Relaxed structures from a DFT study of SiH4 adsorbed on Si-terminated CoSi2(111) precovered with 9.9 Cl per nm²

They can include metastable forms and reference structures, such as a clean host or a free molecule. Learned potentials proposed many of the starting structures, and made any amorphous part.

A slab (Cl11Co36H4Si73), relaxed in rev-vdW-DF2 with the first 54 atoms held:
124
Lattice="11.3475 0 0 -5.6737 9.8272 0 0 0 30" pbc="T T F"
Si 0 2.184 6
Si 3.783 2.184 6
Si 7.565 2.184 6
Si -1.891 5.46 6
Si 1.891 5.46 6
Si 5.674 5.46 6
Si -3.782 8.735 6
Si 0 8.735 6
Si 3.783 8.735 6
Co 1.891 1.092 6.772
Co 5.674 1.092 6.772
Co 9.456 1.092 6.772
Co 0 4.368 6.772
Co 3.783 4.368 6.772
Co 7.565 4.368 6.772
Co -1.891 7.643 6.772
Co 1.891 7.643 6.772
Co 5.674 7.643 6.772
Si 0 0 7.544
Si 3.783 0 7.544
Si 7.565 0 7.544
Si -1.891 3.276 7.544
Si 1.891 3.276 7.544
Si 5.674 3.276 7.544
Si -3.783 6.552 7.544
Si 0 6.552 7.544
Si 3.783 6.552 7.544
Si 1.891 1.092 9.088
Si 5.674 1.092 9.088
Si 9.456 1.092 9.088
Si 0 4.368 9.088
Si 3.783 4.368 9.088
Si 7.565 4.368 9.088
Si -1.891 7.643 9.088
Si 1.891 7.643 9.088
Si 5.674 7.643 9.088
Co 0 0 9.861
Co 3.783 0 9.861
Co 7.565 0 9.861
Co -1.891 3.276 9.861
Co 1.891 3.276 9.861
Co 5.674 3.276 9.861
Co -3.783 6.552 9.861
Co 0 6.552 9.861
Co 3.783 6.552 9.861
Si 0 2.184 10.633
Si 3.783 2.184 10.633
Si 7.565 2.184 10.633
Si -1.891 5.46 10.633
Si 1.891 5.46 10.633
Si 5.674 5.46 10.633
Si -3.782 8.735 10.633
Si 0 8.735 10.633
Si 3.783 8.735 10.633
Si 5.665 3.248 12.131
Si -1.881 3.262 12.141
Si 1.86 3.268 12.148
Si 3.767 6.534 12.137
Si 7.581 6.517 12.129
Si -1.889 9.799 12.132
Si 1.88 9.798 12.147
Si 5.67 9.806 12.135
Si -0.011 6.543 12.153
Co -0.036 2.157 13.035
Co 3.749 2.156 13.002
Co 7.553 2.153 13
Co -1.893 5.431 13.049
Co 5.649 5.418 12.991
Co 1.854 5.46 13.001
Co -3.784 8.689 13.007
Co 3.758 8.695 12.997
Co -0.012 8.731 13.062
Si 1.869 1.06 13.492
Si 9.448 1.055 13.546
Si 7.561 4.348 13.515
Si 3.745 4.365 13.505
Si 5.682 7.608 13.497
Si 5.655 1.116 13.567
Si 0.013 4.347 13.636
Si -1.878 7.621 13.571
Si 1.89 7.634 13.621
Si 8.285 2.536 15.208
Si 4.471 2.622 15.233
Si 6.392 5.861 15.227
Si 4.526 9.03 15.179
Si 0.774 9.241 15.21
Si 0.662 2.525 15.318
Si -1.16 5.886 15.312
Si 2.506 5.879 15.307
Si -3.037 9.109 15.252
Co 2.611 1.494 15.523
Co 4.461 4.825 15.549
Co 8.302 4.746 15.587
Co 6.438 8.029 15.592
Co 10.164 1.364 15.68
Co 6.334 1.597 15.726
Co -1.075 8.097 15.677
Co 0.667 4.657 15.835
Co 2.597 8.092 15.812
Si 0.787 0.352 16.593
Si 4.397 0.436 16.583
Si -1.317 3.539 16.631
Si 2.671 3.611 16.578
Si 6.344 3.842 16.581
Si 4.524 6.917 16.616
Si -3.034 6.95 16.614
Si 8.908 0.114 17.182
Si 0.749 7.639 17.183
Cl 7.189 1.236 17.788
Cl 0.618 5.608 17.893
Cl 1.069 0.456 18.628
Cl 4.239 0.588 18.63
Cl 2.796 3.532 18.639
Cl 6.302 3.99 18.645
Cl -1.461 3.39 18.698
Cl 4.514 6.68 18.664
Cl -2.984 6.928 18.682
Cl 0.779 8.262 19.181
Cl 3.78 9.699 19.165
H 0.196 5.137 21.005
H 2.54 5.793 21.023
Si 1.31 5.65 21.852
H 0.934 6.975 22.419
H 1.569 4.689 22.961

A slab (Cl11Co36H4Si73), relaxed in rev-vdW-DF2 with the first 54 atoms held:
124
Lattice="11.3475 0 0 -5.6737 9.8272 0 0 0 30" pbc="T T F"
Si 0 2.184 6
Si 3.783 2.184 6
Si 7.565 2.184 6
Si -1.891 5.46 6
Si 1.891 5.46 6
Si 5.674 5.46 6
Si -3.782 8.735 6
Si 0 8.735 6
Si 3.783 8.735 6
Co 1.891 1.092 6.772
Co 5.674 1.092 6.772
Co 9.456 1.092 6.772
Co 0 4.368 6.772
Co 3.783 4.368 6.772
Co 7.565 4.368 6.772
Co -1.891 7.643 6.772
Co 1.891 7.643 6.772
Co 5.674 7.643 6.772
Si 0 0 7.544
Si 3.783 0 7.544
Si 7.565 0 7.544
Si -1.891 3.276 7.544
Si 1.891 3.276 7.544
Si 5.674 3.276 7.544
Si -3.783 6.552 7.544
Si 0 6.552 7.544
Si 3.783 6.552 7.544
Si 1.891 1.092 9.088
Si 5.674 1.092 9.088
Si 9.456 1.092 9.088
Si 0 4.368 9.088
Si 3.783 4.368 9.088
Si 7.565 4.368 9.088
Si -1.891 7.643 9.088
Si 1.891 7.643 9.088
Si 5.674 7.643 9.088
Co 0 0 9.861
Co 3.783 0 9.861
Co 7.565 0 9.861
Co -1.891 3.276 9.861
Co 1.891 3.276 9.861
Co 5.674 3.276 9.861
Co -3.783 6.552 9.861
Co 0 6.552 9.861
Co 3.783 6.552 9.861
Si 0 2.184 10.633
Si 3.783 2.184 10.633
Si 7.565 2.184 10.633
Si -1.891 5.46 10.633
Si 1.891 5.46 10.633
Si 5.674 5.46 10.633
Si -3.782 8.735 10.633
Si 0 8.735 10.633
Si 3.783 8.735 10.633
Si 5.664 3.247 12.132
Si -1.881 3.262 12.141
Si 1.86 3.268 12.149
Si 3.768 6.535 12.137
Si 7.581 6.517 12.13
Si -1.889 9.798 12.133
Si 1.879 9.798 12.147
Si 5.67 9.806 12.135
Si -0.012 6.542 12.154
Co -0.036 2.158 13.037
Co 3.749 2.156 13.003
Co 7.552 2.153 12.998
Co 5.649 5.418 12.991
Co 1.855 5.461 12.997
Co -3.785 8.689 13.007
Co 3.757 8.696 12.995
Co -1.893 5.431 13.05
Co -0.013 8.731 13.063
Si 1.868 1.06 13.493
Si 9.448 1.055 13.545
Si 7.561 4.347 13.514
Si 3.744 4.364 13.505
Si 5.681 7.608 13.496
Si 5.655 1.116 13.569
Si 0.015 4.348 13.64
Si -1.878 7.62 13.572
Si 1.889 7.633 13.621
Si 8.281 2.535 15.208
Si 4.469 2.62 15.234
Si 6.389 5.86 15.227
Si 4.52 9.03 15.178
Si 0.77 9.239 15.212
Si 0.66 2.524 15.32
Si -1.162 5.884 15.314
Si 2.5 5.876 15.308
Si -3.039 9.107 15.253
Co 2.608 1.492 15.525
Co 4.458 4.824 15.548
Co 8.299 4.744 15.587
Co 6.433 8.028 15.592
Co 10.161 1.363 15.681
Co 6.33 1.595 15.729
Co -1.077 8.094 15.679
Co 0.661 4.654 15.844
Co 2.592 8.089 15.812
Si 0.783 0.351 16.592
Si 4.394 0.433 16.585
Si -1.322 3.537 16.634
Si 2.668 3.611 16.581
Si 6.341 3.841 16.581
Si -3.038 6.948 16.612
Si 4.519 6.916 16.612
Si 8.904 0.113 17.181
Si 0.748 7.636 17.189
Cl 7.186 1.235 17.791
Cl 0.611 5.605 17.903
Cl 1.068 0.455 18.626
Cl 4.236 0.58 18.633
Cl 2.798 3.53 18.643
Cl 6.301 3.993 18.645
Cl -1.474 3.386 18.7
Cl 4.497 6.672 18.66
Cl -2.995 6.929 18.678
Cl 0.785 8.257 19.186
Cl 3.783 9.695 19.161
H -4.529 8.462 21.278
H 6.413 6.067 21.429
H 4.591 7.636 21.808
Si 6.052 7.401 21.989
H 6.383 7.435 23.441

A slab (Cl11Co36H4Si73), relaxed in rev-vdW-DF2 with the first 54 atoms held:
124
Lattice="11.3475 0 0 -5.6737 9.8272 0 0 0 30" pbc="T T F"
Si 0 2.184 6
Si 3.783 2.184 6
Si 7.565 2.184 6
Si -1.891 5.46 6
Si 1.891 5.46 6
Si 5.674 5.46 6
Si -3.782 8.735 6
Si 0 8.735 6
Si 3.783 8.735 6
Co 1.891 1.092 6.772
Co 5.674 1.092 6.772
Co 9.456 1.092 6.772
Co 0 4.368 6.772
Co 3.783 4.368 6.772
Co 7.565 4.368 6.772
Co -1.891 7.643 6.772
Co 1.891 7.643 6.772
Co 5.674 7.643 6.772
Si 0 0 7.544
Si 3.783 0 7.544
Si 7.565 0 7.544
Si -1.891 3.276 7.544
Si 1.891 3.276 7.544
Si 5.674 3.276 7.544
Si -3.783 6.552 7.544
Si 0 6.552 7.544
Si 3.783 6.552 7.544
Si 1.891 1.092 9.088
Si 5.674 1.092 9.088
Si 9.456 1.092 9.088
Si 0 4.368 9.088
Si 3.783 4.368 9.088
Si 7.565 4.368 9.088
Si -1.891 7.643 9.088
Si 1.891 7.643 9.088
Si 5.674 7.643 9.088
Co 0 0 9.861
Co 3.783 0 9.861
Co 7.565 0 9.861
Co -1.891 3.276 9.861
Co 1.891 3.276 9.861
Co 5.674 3.276 9.861
Co -3.783 6.552 9.861
Co 0 6.552 9.861
Co 3.783 6.552 9.861
Si 0 2.184 10.633
Si 3.783 2.184 10.633
Si 7.565 2.184 10.633
Si -1.891 5.46 10.633
Si 1.891 5.46 10.633
Si 5.674 5.46 10.633
Si -3.782 8.735 10.633
Si 0 8.735 10.633
Si 3.783 8.735 10.633
Si 5.664 3.247 12.131
Si -1.881 3.262 12.141
Si 1.86 3.268 12.149
Si 3.768 6.535 12.137
Si 7.581 6.518 12.13
Si -1.889 9.798 12.133
Si 1.879 9.798 12.147
Si 5.67 9.806 12.135
Si -0.012 6.543 12.154
Co -0.036 2.158 13.036
Co 3.749 2.156 13.002
Co 7.552 2.153 12.999
Co -1.893 5.431 13.05
Co 5.649 5.418 12.99
Co 1.855 5.461 12.997
Co -3.785 8.689 13.007
Co 3.757 8.696 12.995
Co -0.013 8.731 13.062
Si 1.868 1.06 13.492
Si 9.448 1.055 13.545
Si 7.561 4.348 13.514
Si 3.744 4.364 13.504
Si 5.681 7.608 13.496
Si 5.655 1.115 13.568
Si 0.015 4.348 13.639
Si -1.878 7.621 13.571
Si 1.889 7.633 13.621
Si 8.282 2.536 15.208
Si 4.469 2.621 15.233
Si 6.389 5.861 15.226
Si 4.52 9.03 15.178
Si 0.771 9.239 15.211
Si 0.66 2.525 15.319
Si -1.161 5.885 15.314
Si 2.501 5.876 15.307
Si -3.039 9.108 15.253
Co 2.609 1.493 15.523
Co 4.459 4.824 15.547
Co 8.3 4.745 15.587
Co 6.433 8.029 15.593
Co 10.161 1.364 15.68
Co 6.331 1.596 15.728
Co -1.077 8.095 15.678
Co 0.663 4.655 15.842
Co 2.592 8.089 15.812
Si 0.783 0.352 16.592
Si 4.395 0.434 16.584
Si -1.321 3.537 16.633
Si 2.669 3.611 16.58
Si 6.342 3.841 16.581
Si -3.037 6.949 16.611
Si 4.519 6.916 16.612
Si 8.905 0.112 17.181
Si 0.747 7.637 17.189
Cl 7.188 1.235 17.79
Cl 0.611 5.606 17.902
Cl 1.069 0.46 18.626
Cl 4.237 0.582 18.632
Cl 2.798 3.531 18.642
Cl 6.301 3.993 18.644
Cl -1.473 3.386 18.699
Cl 4.492 6.668 18.659
Cl -2.995 6.93 18.678
Cl 0.784 8.257 19.185
Cl 3.785 9.692 19.161
H -4.589 8.434 21.265
H 6.438 6.028 21.442
H 4.563 7.534 21.81
Si 6.032 7.353 21.99
H 6.366 7.415 23.44

A slab (Cl11Co36H4Si73), relaxed in rev-vdW-DF2 with the first 54 atoms held:
124
Lattice="11.3475 0 0 -5.6737 9.8272 0 0 0 30" pbc="T T F"
Si 0 2.184 6
Si 3.783 2.184 6
Si 7.565 2.184 6
Si -1.891 5.46 6
Si 1.891 5.46 6
Si 5.674 5.46 6
Si -3.782 8.735 6
Si 0 8.735 6
Si 3.783 8.735 6
Co 1.891 1.092 6.772
Co 5.674 1.092 6.772
Co 9.456 1.092 6.772
Co 0 4.368 6.772
Co 3.783 4.368 6.772
Co 7.565 4.368 6.772
Co -1.891 7.643 6.772
Co 1.891 7.643 6.772
Co 5.674 7.643 6.772
Si 0 0 7.544
Si 3.783 0 7.544
Si 7.565 0 7.544
Si -1.891 3.276 7.544
Si 1.891 3.276 7.544
Si 5.674 3.276 7.544
Si -3.783 6.552 7.544
Si 0 6.552 7.544
Si 3.783 6.552 7.544
Si 1.891 1.092 9.088
Si 5.674 1.092 9.088
Si 9.456 1.092 9.088
Si 0 4.368 9.088
Si 3.783 4.368 9.088
Si 7.565 4.368 9.088
Si -1.891 7.643 9.088
Si 1.891 7.643 9.088
Si 5.674 7.643 9.088
Co 0 0 9.861
Co 3.783 0 9.861
Co 7.565 0 9.861
Co -1.891 3.276 9.861
Co 1.891 3.276 9.861
Co 5.674 3.276 9.861
Co -3.783 6.552 9.861
Co 0 6.552 9.861
Co 3.783 6.552 9.861
Si 0 2.184 10.633
Si 3.783 2.184 10.633
Si 7.565 2.184 10.633
Si -1.891 5.46 10.633
Si 1.891 5.46 10.633
Si 5.674 5.46 10.633
Si -3.782 8.735 10.633
Si 0 8.735 10.633
Si 3.783 8.735 10.633
Si 5.662 3.228 12.145
Si -1.873 3.26 12.137
Si 3.778 6.535 12.144
Si 7.568 6.507 12.141
Si -1.885 9.807 12.14
Si 5.658 9.811 12.147
Si 1.872 3.262 12.152
Si -0.016 6.532 12.154
Si 1.874 9.788 12.151
Co 7.562 2.139 12.882
Co 3.761 2.135 13.023
Co -0.035 2.178 13.028
Co -1.907 5.404 13.039
Co 1.854 5.448 13.014
Co 5.659 5.405 13.007
Co -3.807 8.692 13
Co 3.763 8.711 13.029
Co -0.033 8.726 13.05
Si 1.855 1.072 13.517
Si 3.754 4.348 13.497
Si -1.904 7.6 13.543
Si 5.671 7.593 13.53
Si 9.437 1.086 13.584
Si 7.561 4.3 13.552
Si 1.881 7.64 13.565
Si 5.714 1.119 13.672
Si 0.004 4.358 13.654
Si 7.978 2.343 15.168
Si -3.131 9.101 15.234
Si 4.547 9.123 15.209
Si 0.54 2.549 15.334
Si 4.397 2.568 15.261
Si -1.282 5.775 15.317
Si 6.411 5.792 15.278
Si 2.564 5.893 15.301
Si 0.671 9.128 15.282
Co 4.471 4.786 15.538
Co 2.503 1.492 15.588
Co -1.216 7.993 15.627
Co 6.386 7.991 15.632
Co 8.251 4.548 15.71
Co 2.648 8.113 15.675
Co 9.978 1.458 15.826
Co 0.727 4.81 15.824
Co 6.109 1.432 15.96
Si 0.687 0.389 16.634
Si 2.647 3.66 16.574
Si 6.241 3.707 16.649
Si -3.086 6.883 16.636
Si 4.511 6.92 16.582
Si 0.728 7.074 16.633
Si 4.224 0.286 16.67
Si 8.73 0.023 17.219
Si -1.845 3.27 17.206
Cl -0.093 4.368 17.888
Cl 6.908 0.87 17.981
Cl 2.802 3.524 18.629
Cl 4.494 6.574 18.608
Cl 4.025 0.125 18.723
Cl 0.868 0.572 18.679
Cl 6.046 3.821 18.698
Cl -3.105 6.765 18.7
Cl 0.787 7.252 18.7
Cl 9.035 2.956 19.22
Cl 3.636 9.441 19.169
H 1.369 5.041 21.286
H 3.795 4.96 21.456
H 2.647 7.104 21.486
Si 2.567 5.676 21.904
H 2.463 5.597 23.388

A slab (Cl11Co36H4Si73), relaxed in rev-vdW-DF2 with the first 54 atoms held:
124
Lattice="11.3475 0 0 -5.6737 9.8272 0 0 0 30" pbc="T T F"
Si 0 2.184 6
Si 3.783 2.184 6
Si 7.565 2.184 6
Si -1.891 5.46 6
Si 1.891 5.46 6
Si 5.674 5.46 6
Si -3.782 8.735 6
Si 0 8.735 6
Si 3.783 8.735 6
Co 1.891 1.092 6.772
Co 5.674 1.092 6.772
Co 9.456 1.092 6.772
Co 0 4.368 6.772
Co 3.783 4.368 6.772
Co 7.565 4.368 6.772
Co -1.891 7.643 6.772
Co 1.891 7.643 6.772
Co 5.674 7.643 6.772
Si 0 0 7.544
Si 3.783 0 7.544
Si 7.565 0 7.544
Si -1.891 3.276 7.544
Si 1.891 3.276 7.544
Si 5.674 3.276 7.544
Si -3.783 6.552 7.544
Si 0 6.552 7.544
Si 3.783 6.552 7.544
Si 1.891 1.092 9.088
Si 5.674 1.092 9.088
Si 9.456 1.092 9.088
Si 0 4.368 9.088
Si 3.783 4.368 9.088
Si 7.565 4.368 9.088
Si -1.891 7.643 9.088
Si 1.891 7.643 9.088
Si 5.674 7.643 9.088
Co 0 0 9.861
Co 3.783 0 9.861
Co 7.565 0 9.861
Co -1.891 3.276 9.861
Co 1.891 3.276 9.861
Co 5.674 3.276 9.861
Co -3.783 6.552 9.861
Co 0 6.552 9.861
Co 3.783 6.552 9.861
Si 0 2.184 10.633
Si 3.783 2.184 10.633
Si 7.565 2.184 10.633
Si -1.891 5.46 10.633
Si 1.891 5.46 10.633
Si 5.674 5.46 10.633
Si -3.782 8.735 10.633
Si 0 8.735 10.633
Si 3.783 8.735 10.633
Si 5.665 3.248 12.131
Si -1.881 3.262 12.141
Si 1.86 3.268 12.148
Si 3.767 6.534 12.137
Si 7.581 6.517 12.13
Si -1.889 9.798 12.133
Si 1.88 9.798 12.147
Si 5.671 9.806 12.135
Si -0.012 6.543 12.153
Co -0.036 2.157 13.036
Co 3.749 2.156 13.002
Co 7.553 2.153 12.999
Co -1.893 5.431 13.049
Co 5.649 5.418 12.991
Co 1.854 5.46 12.999
Co -3.784 8.689 13.007
Co 3.758 8.695 12.996
Co -0.012 8.731 13.063
Si 1.869 1.06 13.492
Si 9.448 1.055 13.545
Si 7.561 4.348 13.514
Si 3.745 4.365 13.505
Si 5.682 7.608 13.498
Si 5.655 1.116 13.568
Si 0.014 4.348 13.638
Si -1.878 7.621 13.572
Si 1.89 7.633 13.621
Si 8.284 2.535 15.207
Si 4.471 2.622 15.233
Si 6.391 5.861 15.228
Si 4.523 9.029 15.179
Si 0.772 9.241 15.211
Si 0.662 2.524 15.318
Si -1.161 5.885 15.313
Si 2.503 5.878 15.308
Si -3.038 9.108 15.254
Co 2.61 1.493 15.523
Co 4.46 4.825 15.548
Co 8.3 4.745 15.587
Co 6.435 8.029 15.595
Co 10.163 1.363 15.679
Co 6.332 1.597 15.726
Co -1.075 8.096 15.678
Co 0.664 4.656 15.838
Co 2.595 8.09 15.812
Si 0.785 0.353 16.595
Si 4.396 0.435 16.584
Si -1.319 3.537 16.629
Si 2.67 3.611 16.576
Si 6.343 3.841 16.58
Si -3.035 6.949 16.616
Si 4.521 6.915 16.619
Si 8.907 0.114 17.18
Si 0.749 7.639 17.186
Cl 7.189 1.237 17.788
Cl 0.613 5.606 17.897
Cl 1.07 0.466 18.629
Cl 4.238 0.585 18.631
Cl 2.799 3.531 18.637
Cl 6.301 3.991 18.644
Cl -1.468 3.386 18.695
Cl 4.502 6.675 18.667
Cl -2.986 6.927 18.683
Cl 0.784 8.262 19.181
Cl 3.784 9.7 19.162
H -0.479 5.569 21.116
H 1.955 5.594 21.159
H 0.754 3.492 21.411
Si 0.734 4.95 21.723
H 0.706 5.142 23.2
